Calculated properties

Q: What does RPBE on r2SCAN geometries give for substitutional Ni on the Nb site (Ni<sub>Nb</sub>) in Nb1 Si2 (P6<sub>2</sub>22) (chemical-potential range limited by precipitation of the pure elements or by vacancies forming spontaneously, without other compounds as competing phases) (remark: not checked against measurements)?
A: The Ni impurity formation energy in the Nb-rich limit, referenced to bulk Ni is 2.25 eV and the Ni impurity formation energy in the Si-rich limit, referenced to bulk Ni is 0.67 eV.

Task: estimate the r²SCAN result for substitutional Ga on the Al site complexed with the O vacancy (Ga<sub>Al</sub>–V<sub>O</sub>) in theta-Al<sub>2</sub>O<sub>3</sub> (lowest formation energy configuration for each q) (remark: not checked against measurements).
Answer: algebraically smallest eigenvalue of P<sub>ij</sub>, the elastic dipole tensor, in the 0 charge state (positive if the crystal expands) -6.0 eV, intermediate principal elastic dipole component, charge 0 (sign convention: positive = expansive) 1.5 eV and largest principal value of the elastic dipole tensor in charge state 0 (positive for lattice expansion) 2.8 eV